Computed values

Formula, Space group, System, Functional, Remark, Quadrupolar coupling constant C_Q of chlorine-35 [MHz], Atomic spin population (Voronoi partitioning) [electrons]
α-aluminum oxide, R-3c, "substitutional Cl impurity at the O site paired with a substitutional F impurity at the O site, charge +1, spin 1/2, about C1 symmetry, nucleus: Cl with 4 Al at 2.17 to 2.30 Å, part of the defect, 3.86 Å from the atom with the most spin", PBEsol on HSE06 geometries, this charge is never the stable one, 15.4, 0.026